{"compound": "CaCO3", "space_group": "Pna2_1", "method": "HSE06 hybrid DFT", "calculated band gap [eV]": 7.06}
{"compound": "Cs3Rb2Br2Cl3", "space_group": "I4/mmm", "method": "r²SCAN+rVV10", "calculated band gap [eV]": 5.58}
{"compound": "Tl2OsSbO6", "space_group": "Imm2", "method": "r2SCAN meta-GGA", "calculated band gap [eV]": 0.00}
{"compound": "LuAlF6", "space_group": "Fm-3m", "method": "r²SCAN0", "calculated band gap [eV]": 10.78}
{"compound": "Gd2CuAuGe2", "space_group": "Pmc2_1", "method": "r2SCAN meta-GGA", "calculated band gap [eV]": 0.00}
{"compound": "Ba4HfSb2Se2S", "space_group": "R3m", "method": "HSE06 hybrid DFT", "calculated band gap [eV]": 0.19}
{"compound": "TlCoMn3O8", "space_group": "P-3m1", "method": "HSE06 hybrid DFT", "calculated band gap [eV]": 3.19}
{"compound": "Rb2LiVS4", "space_group": "Fddd", "method": "GW (G₀W₀@HSE06)", "calculated band gap [eV]": 3.46}